{"compound": "Sr2CuSi", "space_group": "#160", "system": "(11-20)-oriented surface, d_slab = 4.2 Å", "method": "r²SCAN+SOC", "remark": "doubtful: it includes the strain energy of another functional's geometry", "surface energy γ [J/m²]": 0.7}
{"compound": "SrPtGa3", "space_group": "I4mm", "system": "(100) surface, 10.9 Å film", "method": "r²SCAN+SOC", "remark": "doubtful: it includes the strain energy of another functional's geometry", "surface energy γ [J/m²]": 1.0}
{"compound": "Cs5AuAs2", "space_group": "#166", "system": "(11-20)-oriented surface, d_slab = 15.3 Å", "method": "r²SCAN+SOC", "remark": "doubtful: it includes the strain energy of another functional's geometry", "surface energy γ [J/m²]": 0.3}
{"compound": "Sr2Ag2ZrS5", "space_group": "#12", "system": "(010)-oriented surface, d_slab = 7.7 Å", "method": "HISS", "remark": "doubtful: it includes the strain energy of another functional's geometry", "surface energy γ [J/m²]": 0.6}
{"compound": "TiPt8", "space_group": "#139", "system": "(100)-oriented surface, d_slab = 16.6 Å", "method": "GGA-PBEsol", "surface energy γ [J/m²]": 2.5}
{"compound": "Ti2Pt", "space_group": "#139", "system": "(100)-oriented surface, d_slab = 6.3 Å", "method": "rev-vdW-DF2", "remark": "doubtful: it includes the strain energy of another functional's geometry", "surface energy γ [J/m²]": 2.4}
{"compound": "Hf5Zn", "space_group": "#123", "system": "(110)-oriented surface, d_slab = 8.9 Å", "method": "LDA", "remark": "doubtful: it includes the strain energy of another functional's geometry", "surface energy γ [J/m²]": 2.1}
{"compound": "MgZn3O4", "space_group": "#63", "system": "(110)-oriented surface, d_slab = 11.0 Å", "method": "GGA-PBEsol", "surface energy γ [J/m²]": 0.8}